## fcc rhodium metal
PBEsol results
near-Fermi-level density of states (DOS, window half-width ≈ 0.2 eV): 1.263 states/eV per atom
average electron speed at the Fermi level: 6.238 10⁵ m/s

## ordered Hf<sub>0.5</sub>Ti<sub>0.5</sub>GeSi in No. 22
PBE results
near-Fermi-level density of states (DOS, window half-width ≈ 0.2 eV): 0.349 states/eV per atom

## NiAl, (110) film, about 8 Å thick, with Si for the outermost Al
PBEsol results
near-Fermi-level density of states (DOS, window half-width ≈ 0.2 eV): 0.443 states/eV per atom

## pyrite-type nickel disulfide (001) in No. 205, 5.5 Å thin film
PBEsol results
near-Fermi-level density of states (DOS, window half-width ≈ 0.2 eV): 0.505 states/eV per atom

## FeCo (100) in No. 65, 6.9 Å thin film
PBEsol results
near-Fermi-level density of states (DOS, window half-width ≈ 0.2 eV): 1.055 states/eV per atom
spin polarization near the Fermi level: -78.26 %
largest on-site spin moment: 2.933 Bohr magnetons

## VTiSi<sub>4</sub> (110) in No. 22, 8.1 Å thin film
PBEsol results
near-Fermi-level density of states (DOS, window half-width ≈ 0.2 eV): 0.641 states/eV per atom

## In2PAs in R-3m, (11-20) surface, 3.9 Å film
LDA results
near-Fermi-level density of states (DOS, window half-width ≈ 0.2 eV): 0.322 states/eV per atom

## AuAg (101) in No. 123, 9.4 Å thin film
r²SCAN results
near-Fermi-level density of states (DOS, window half-width ≈ 0.2 eV): 0.286 states/eV per atom

## Heusler SnFeRu<sub>2</sub> (110), 4.3 Å thin film
r²SCAN results
near-Fermi-level density of states (DOS, window half-width ≈ 0.2 eV): 1.037 states/eV per atom
spin polarization near the Fermi level: 5.73 %
largest on-site spin moment: 3.072 Bohr magnetons

## FeTi<sub>2</sub>Hf (110) in No. 123, 4.2 Å thin film
PBE results
remark: doubtful
near-Fermi-level density of states (DOS, window half-width ≈ 0.2 eV): 1.284 states/eV per atom

## Ni<sub>2</sub>YSi<sub>2</sub> (100) in No. 139, 7.9 Å thin film
LDA results
near-Fermi-level density of states (DOS, window half-width ≈ 0.2 eV): 0.646 states/eV per atom

## B1 cadmium oxide (110), 8.3 Å thin film
r²SCAN+rVV10 results
near-Fermi-level density of states (DOS, window half-width ≈ 0.2 eV): 0.148 states/eV per atom

## B27 titanium monosilicide (100), 16.3 Å thin film
r²SCAN results
near-Fermi-level density of states (DOS, window half-width ≈ 0.2 eV): 0.446 states/eV per atom

## NiFe<sub>2</sub>, (10-10)-oriented film, roughly 10 Å in thickness, a {211} face of the cubic parent, outermost iron substituted with aluminum
PBE results
near-Fermi-level density of states (DOS, window half-width ≈ 0.2 eV): 0.964 states/eV per atom
spin polarization near the Fermi level: -32.47 %
largest on-site spin moment: 2.186 Bohr magnetons

## Cr<sub>2</sub>Ti<sub>3</sub>N<sub>5</sub> in No. 12
PBE results
near-Fermi-level density of states (DOS, window half-width ≈ 0.2 eV): 0.286 states/eV per atom
spin polarization near the Fermi level: -52.72 %
largest on-site spin moment: 2.299 Bohr magnetons

## Al<sub>2</sub>CuCo in No. 123
r²SCAN results
near-Fermi-level density of states (DOS, window half-width ≈ 0.2 eV): 0.291 states/eV per atom
average electron speed at the Fermi level: 7.255 10⁵ m/s
spin polarization near the Fermi level: -11.07 %
largest on-site spin moment: 0.839 Bohr magnetons

## RhPd2 in P-3m1, (0001) surface, 20.2 Å film
LDA results
near-Fermi-level density of states (DOS, window half-width ≈ 0.2 eV): 2.084 states/eV per atom

## NbMoPd2Si2 in Pmn21, (100) surface, 7.4 Å film
vdW-DF-C09 results
near-Fermi-level density of states (DOS, window half-width ≈ 0.2 eV): 0.728 states/eV per atom

## PtPd in I41/amd, (110) surface, 9.8 Å film
PBE results
near-Fermi-level density of states (DOS, window half-width ≈ 0.2 eV): 2.101 states/eV per atom

## PdAs2, (001) film, about 9 Å thick, with Bi for the outermost As
rVV10 results
near-Fermi-level density of states (DOS, window half-width ≈ 0.2 eV): 0.508 states/eV per atom

## HfZrSi2 in Pmn21
PBE results
near-Fermi-level density of states (DOS, window half-width ≈ 0.2 eV): 0.234 states/eV per atom

## YNi2B2C in I4/mmm
LDA results
near-Fermi-level density of states (DOS, window half-width ≈ 0.2 eV): 0.447 states/eV per atom

## titanium nitride (TiN), (110)-oriented film, ~8 Å thick
PBE results
near-Fermi-level density of states (DOS, window half-width ≈ 0.2 eV): 0.511 states/eV per atom

## WSiC<sub>2</sub> (11-20) in No. 156, 7.7 Å thin film
LDA results
near-Fermi-level density of states (DOS, window half-width ≈ 0.2 eV): 0.364 states/eV per atom

## Al<sub>4</sub>Ni<sub>3</sub> (001) in No. 12, 4.5 Å thin film
PBEsol results
near-Fermi-level density of states (DOS, window half-width ≈ 0.2 eV): 0.607 states/eV per atom

## MoFeSi<sub>2</sub>, (001)-oriented film, film thickness ~9 Å, plane indexed on the ordered lattice
r²SCAN results
near-Fermi-level density of states (DOS, window half-width ≈ 0.2 eV): 0.507 states/eV per atom
spin polarization near the Fermi level: -34.41 %
largest on-site spin moment: 2.270 Bohr magnetons

## IrTiSi<sub>2</sub> (100) in No. 31, 5.9 Å thin film
PBEsol results
near-Fermi-level density of states (DOS, window half-width ≈ 0.2 eV): 0.624 states/eV per atom

## Ag in C2/m, (100) surface, 10.3 Å film
PBEsol results
near-Fermi-level density of states (DOS, window half-width ≈ 0.2 eV): 0.279 states/eV per atom

## MnP-type nickel monosilicide in No. 62
AM05 results
near-Fermi-level density of states (DOS, window half-width ≈ 0.2 eV): 0.287 states/eV per atom

## Ir<sub>2</sub>Co in No. 164
WC results
near-Fermi-level density of states (DOS, window half-width ≈ 0.2 eV): 1.080 states/eV per atom
average electron speed at the Fermi level: 4.639 10⁵ m/s
spin polarization near the Fermi level: -15.09 %
largest on-site spin moment: 1.400 Bohr magnetons

## Pb<sub>2</sub>W (0001) in No. 180, 10.2 Å thin film
optB86b-vdW results
near-Fermi-level density of states (DOS, window half-width ≈ 0.2 eV): 0.954 states/eV per atom

## L11 CuPt (11-20), 5.5 Å thin film
PBE results
remark: doubtful: the k-mesh, or the interpolation on it, may be too coarse
near-Fermi-level density of states (DOS, window half-width ≈ 0.2 eV): 0.723 states/eV per atom